Computed values

HfWNbC3 (I4mm) by HSE06 → volume per atom 11.1 Å^3/atom
In5Sn (C2/m) by SevenNet-l3i5 (machine-learned potential) → K0 37 GPa
HgZn3S4 (R3m) by PET-MAD-S 1.6+D3(BJ) (machine-learned potential) → ΔEf -0.83 eV atom⁻¹
TaNbCN (P-3m1), on the lattice of TaMoCN by rSCAN → density of states within about 0.2 eV of the Fermi energy 0.473 states/eV per atom
CeSnO4 (P4/mmm), -1.5% biaxial strain in the (001) plane by SevenNet-l3i5 (machine-learned potential) → volume per atom 12.4 Å^3/atom
ZrTiZn (I4mm) by PBEsol → lowest ω_opt(Γ) (< 0 if imaginary) 160.4 1/cm
RuSn (P213) by r2SCAN → mass per unit volume 10.65 g/cc, mean nearest-neighbor separation 2.673 Å, cell length a 5.156 Å, ⟨dNN⟩ (Ru site, 13-fold coordination) 2.949 Å
K6OTe2 (Fm-3m) by HSE06 → computed band gap Eg 2.14 eV
Si7Ge9 (P3m1) by r²SCAN+rVV10 (remark: doubtful: it includes the strain energy of another functional's geometry) → ΔEf 0.03 eV atom⁻¹
TiGeN2O (Cc) by PBEsol (remark: doubtful) → electron band mass 2.09 m_0
Mo2CSi (Pmn21) by HSE06 → computed band gap Eg 0.00 eV
AlTe (R-3m) by r²SCAN+D3(BJ) → mass per unit volume 4.097 g/cc, mean nearest-neighbor separation 2.608 Å, cell length a 4.091 Å, unit-cell parameter c 25.93 Å, ⟨dNN⟩ (Al site, 4-fold coordination) 2.641 Å